First-principles data

r2SCAN+rVV10 gives the reaction [C2H2N3]* + HfCp(NMe2)3 → NMe2* + [C2H2N3]Hf(C5H5)(NMe2)2 (HfCp(NMe2)3 = (cyclopentadienyl)tris(dimethylamido)hafnium) at a full inhibitor layer of 1,2,4-triazole (bound by triazole + OH* → C2H2N3* + H2O; 3.4 per nm²), less one molecule per cell, on a-SiO2 with a surface OH coverage of 4.1 per nm² (1.45 nm² cell) (remark: not checked against measurements; one patch of a glass that a learned potential made; the slab has a lower form) a reaction energy (from the separated reactants to the separated products) of -0.73 eV.
r2SCAN meta-GGA gives an O atom (bonded to 2 In and 1 Ga; 3.26 Å from the defect) at interstitial H (charge +1; as a hydroxyl; nearest metals In at 2.6 Å, In at 2.6 Å, In at 2.8 Å, Ga at 3.3 Å and In at 3.3 Å) in non-crystalline InGaZnO4 (remark: such values missed their lab check; a learned potential made the glass) a quadrupole coupling C_Q of ¹⁷O of 3.35 MHz and a field-gradient asymmetry η of 0.69.